compound, space group, case, method, electron affinity χ [eV]
(1 0 0)-oriented Ge2Si surface, #74, "H-passivated thin film, t = 5.9 Å", LDA, 2.88
yttrium scandium aluminum oxide (Y2ScAlO6), -, "(11-20)-oriented film, with a thickness of about 8 Å", PBEsol, 2.38